First-principles data

1. Si, platinum substitutional complexed with a lithium interstitial, charge -1, spin 1, about Cs symmetry, nucleus: Pt with 4 Si at 2.32 to 2.35 Å and 1 Li at 2.45 Å, part of the defect and with the most spin: HSE06 hybrid DFT (remark: transition-metal guests' couplings missed their lab check; the ground state is unsure; sensitive to the k-mesh; rough, as it's sensitive to the k-mesh; the orbital term is left out, and may be large) axial component (A_∥ − A_iso)/2 of the ¹⁹⁵Pt hyperfine tensor -116 MHz